initially bare Si0.5Ge0.5(100), with buckled dimers (p(2×2)), after adsorbing 1.6 Br per nm², 1.23 nm² surface cell | r2SCAN+rVV10 (remark: from a provisional projection; one random arrangement of the alloy) | mean ICOHP of the intact back bonds to Ge, Si before the modification (surface Si bonded to 1 Br of the added atoms) -5.56 eV | mean ICOHP of the intact back bonds to Ge, Si after the modification (surface Si bonded to 1 Br of the added atoms) -5.12 eV